We ran HSE06 on MgLaScIn (F4̄3m) and found that its calculated band gap is 0.00 eV.